{"compound": "thortveitite-type indium digermanate", "space_group": "C2/m", "method": "PBEsol+D3(BJ)", "reciprocal of the direction-averaged inverse hole effective mass [m_0]": 1.238}
{"compound": "WO3", "space_group": "P4/nmm", "method": "HSE06", "remark": "doubtful", "reciprocal of the direction-averaged inverse hole effective mass [m_0]": 1.532}
{"compound": "monoclinic C2N2O6S2", "space_group": "C2/c", "method": "r2SCAN+D3(BJ)", "remark": "doubtful", "reciprocal of the direction-averaged inverse hole effective mass [m_0]": 9.173}
{"compound": "monoclinic C2H4N2Te2", "space_group": "P21/c", "system": "same cell size and shape as C2H4N2Se2", "method": "r2SCAN+D3(BJ)", "reciprocal of the direction-averaged inverse hole effective mass [m_0]": 0.793}
{"compound": "triclinic BaSbH", "space_group": "P1", "system": "+3% biaxial strain parallel to (010)", "method": "PBEsol", "remark": "doubtful: the gap is so narrow that the bands may be inverted", "reciprocal of the direction-averaged inverse hole effective mass [m_0]": 0.581}
{"compound": "GeSi7", "space_group": "Cm", "system": "-0.8% biaxial strain in the (010) plane", "method": "PBEsol", "reciprocal of the direction-averaged inverse hole effective mass [m_0]": 0.208, "E_strained − E_unstrained [meV/atom]": 1.662, "mean biaxial stress (tension positive) [GPa]": -1.624}
{"compound": "C2H6N10O2", "space_group": "P-1", "method": "HSE06+D3", "remark": "doubtful", "reciprocal of the direction-averaged inverse hole effective mass [m_0]": 4.043}
{"compound": "cubic monocalcium silicate perovskite", "space_group": "Pm-3m", "system": "[001] axis strained uniaxially by -3%", "method": "WC", "reciprocal of the direction-averaged inverse hole effective mass [m_0]": 0.870, "E_strained − E_unstrained [meV/atom]": 7.934, "tension-positive uniaxial stress [GPa]": -9.711}
{"compound": "trigonal AlSiO3", "space_group": "P-31m", "system": "+1.5% biaxial strain parallel to (0001)", "method": "vdW-DF2", "reciprocal of the direction-averaged inverse hole effective mass [m_0]": 0.948, "E_strained − E_unstrained [meV/atom]": 5.769, "mean biaxial stress (tension positive) [GPa]": 5.088}
{"compound": "monoclinic Na2NiPbO4", "space_group": "P2/m", "method": "HISS", "remark": "doubtful", "reciprocal of the direction-averaged inverse hole effective mass [m_0]": 1.583}
{"compound": "trigonal Mg6SSeTe4", "space_group": "P3m1", "method": "r2SCAN", "reciprocal of the direction-averaged inverse hole effective mass [m_0]": 0.612}
{"compound": "tetragonal CaIn2Te4", "space_group": "I422", "system": "-1.5% biaxial strain parallel to (001)", "method": "revTPSS", "reciprocal of the direction-averaged inverse hole effective mass [m_0]": 0.448}